Calculated properties

InGaZnO4 (amorphous, low density, 5.53 g/cm³), Ga atom (neighbours O at 1.80, 1.82 and 1.84 Å; H at 1.63 Å; nearest metal Zn at 2.93 Å; 1.58 Å from the defect) at an O vacancy holding one H (charge -1; as H on metal; the missing O was bonded to 1 In and 2 Ga; nearest metals Ga at 1.6 Å, In at 2.1 Å, Ga at 2.5 Å, Zn at 3.4 Å and In at 3.5 Å) by r²SCAN ΔSCF (remark: not checked against measurements; a learned potential made the glass; metals trap two of the electrons, and in HSE06 such forms are almost never as stable as charge +1; includes a lasting rearrangement of the glass; without the cell's charged background, about 0.2 eV higher per unit of positive charge) -> Ga 2p BE shift vs. mean Ga BE of the defect-free film -0.40 eV